Simulation summary

Lu8Os3O12F24 [P-4m2] | r²SCAN, of the electrons alone, at long wavelengths | refractive index: 1.505 | birefringence Δn: 0.005
CsN3 [C2/m] | r²SCAN, of the electrons alone, at long wavelengths | refractive index: 1.620 | birefringence Δn: 0.354
LiSiBO4 [I-4] | HSE06, of the electrons alone, at long wavelengths | refractive index: 1.600 | birefringence Δn: 0.009
AlScO3 [R3m] | r²SCAN, of the electrons alone, at long wavelengths | refractive index: 1.938 | birefringence Δn: 0.107
HfZrSe4S2 [Pm] | r²SCAN, of the electrons alone | refractive index: 3.032 | birefringence Δn: 1.028
WCa2O5 [P21/c] | HSE06, of the electrons alone, at long wavelengths | refractive index: 1.957 | birefringence Δn: 0.035
ordered NaTa0.5Nb0.5O3 [P21/c] | r²SCAN, of the electrons alone, at long wavelengths | refractive index: 2.268 | birefringence Δn: 0.020
P4O10 [R3c] | r²SCAN, of the electrons alone, at long wavelengths | refractive index: 1.403 | birefringence Δn: 0.000 [measured: refractive index = 1.47 (hexagonal), size of the birefringence = 0.002 (hexagonal)]
KHoTi2O6 [Pmc21] | r²SCAN, of the electrons alone, at long wavelengths | refractive index: 2.308 | birefringence Δn: 0.100
NbBaSbO6 [Pc] | r²SCAN, of the electrons alone, at long wavelengths | refractive index: 2.106 | birefringence Δn: 0.112
anti-Ruddlesden-Popper Sr4Sb2O [I4/mmm] | r²SCAN, of the electrons alone, at long wavelengths | refractive index: 2.675 | birefringence Δn: 0.089
YNaF4 [P4/mmm] | r²SCAN, of the electrons alone, at long wavelengths | refractive index: 1.472 | birefringence Δn: 0.056
RbScCl2F2 [P4/mmm] | r²SCAN, of the electrons alone, at long wavelengths | refractive index: 1.594 | birefringence Δn: 0.125
RbGeF3 [P21/m] | r²SCAN, of the electrons alone, at long wavelengths | refractive index: 1.534 | birefringence Δn: 0.112
MgLi2F4 [Cmmm] | r²SCAN, of the electrons alone, at long wavelengths | refractive index: 1.375 | birefringence Δn: 0.019
CuNa2P [Cmcm] | r²SCAN, of the electrons alone | refractive index: 2.957 | birefringence Δn: 1.098